| crystal | symmetry | system | method | remark | result |
|---|---|---|---|---|---|
| HfO2 | Pca21 | Ta on Hf's site, net spin 1 μB at charge 0 and 2 μB at charge -1 | DFT (r2SCAN) | such values missed their lab check | relaxation energy (charge 0, from the geometry of charge -1) 0.79 eV; Huang Rhys factor (charge 0, from the geometry of charge -1) 15; effective phonon energy (charge 0, along the 0/-1 configuration coordinate) 44 meV; relaxation energy (charge -1, from the geometry of charge 0) 0.67 eV; Huang Rhys factor (charge -1, from the geometry of charge 0) 13; effective phonon energy (charge -1, along the 0/-1 configuration coordinate) 41 meV |
| 4H-SiC | - | S_{Si} center, on the quasi-cubic site of Si, net spin 1 μB at charge -1 and 0 μB at charge -2 | DD-r2SCAN | such values missed their lab check | relaxation energy (charge -1, from the geometry of charge -2) 0.44 eV; Huang Rhys factor (charge -1, from the geometry of charge -2) 7.7; effective phonon energy (charge -1, along the -1/-2 configuration coordinate) 51 meV; relaxation energy (charge -2, from the geometry of charge -1) 0.41 eV; Huang Rhys factor (charge -2, from the geometry of charge -1) 6.8; effective phonon energy (charge -2, along the -1/-2 configuration coordinate) 53 meV |
| beta-Si₃N₄ | - | P_{Si}–Hᵢ center, net spin 0 μB at charge +2 and 1 μB at charge +1, in a metastable form at charge +1 | hybrid DFT (HSE06) | one charge is never the lowest (negative U); the pair isn't bound at some charges; such values missed their lab check | relaxation energy (charge +2, from the geometry of charge +1) 1.92 eV; Huang Rhys factor (charge +2, from the geometry of charge +1) 31; effective phonon energy (charge +2, along the +2/+1 configuration coordinate) 57 meV; effective phonon energy (charge +1, along the +2/+1 configuration coordinate) 50 meV; emission width at 0 K (hole capture at charge +1) 0.82 eV |
| alpha-quartz SiO₂ | P3₂21 | As_{Si}–Hᵢ center, net spin 1 μB at charge -1 and 0 μB at charge -2, in a metastable form at charge -1 | DFT (r2SCAN) | one charge is never the lowest (negative U); the pair isn't bound at some charges; such values missed their lab check | relaxation energy (charge -1, from the geometry of charge -2) 1.74 eV; Huang Rhys factor (charge -1, from the geometry of charge -2) 48; effective phonon energy (charge -1, along the -1/-2 configuration coordinate) 31 meV; relaxation energy (charge -2, from the geometry of charge -1) 1.80 eV; Huang Rhys factor (charge -2, from the geometry of charge -1) 66; effective phonon energy (charge -2, along the -1/-2 configuration coordinate) 23 meV |
| diamond cubic Si | Fd-3m | S_{Si}–Niᵢ center, net spin 0 μB at charge +2 and 1 μB at charge +1 | DFT (r2SCAN) | such values missed their lab check | relaxation energy (charge +2, from the geometry of charge +1) 0.07 eV; Huang Rhys factor (charge +2, from the geometry of charge +1) 3.6; effective phonon energy (charge +2, along the +2/+1 configuration coordinate) 19 meV; relaxation energy (charge +1, from the geometry of charge +2) 0.05 eV; Huang Rhys factor (charge +1, from the geometry of charge +2) 3.4; effective phonon energy (charge +1, along the +2/+1 configuration coordinate) 16 meV |
| hexagonal GaN | - | Re_{Ga} center, net spin 2 μB at charge +2 and 1 μB at charge +1 | hybrid DFT (HSE06) | such values missed their lab check | relaxation energy (charge +2, from the geometry of charge +1) 0.58 eV; Huang Rhys factor (charge +2, from the geometry of charge +1) 16; effective phonon energy (charge +2, along the +2/+1 configuration coordinate) 30 meV; relaxation energy (charge +1, from the geometry of charge +2) 0.54 eV; Huang Rhys factor (charge +1, from the geometry of charge +2) 15; effective phonon energy (charge +1, along the +2/+1 configuration coordinate) 29 meV |
| ZnGaInO₄ | P2/m | Hf_{In}–v_{O} center, with its cations ordered, on the In site with 6 O neighbours at a mean 2.19 Å and the O site with 1 Ga + 3 In neighbours at a mean 2.15 Å, net spin 0 μB at charge +3 and 1 μB at charge +2 | DD-r2SCAN | one charge is never the lowest (negative U); the pair isn't bound at some charges; from an extrapolated curve; such values missed their lab check | relaxation energy (charge +2, from the geometry of charge +3) 0.97 eV; Huang Rhys factor (charge +2, from the geometry of charge +3) 40 |